Task: estimate the GGA-PBEsol result for ordered AlP0.5As0.5 in #156 (biaxial ε∥ = +1.2%, (11-20) plane).
Answer: calculated lowest direct bandgap 1.805 eV

Q: What does GGA-PBE give for SrCa3S4 in Pm-3m?
A: The calculated electronic band gap is 2.43 eV.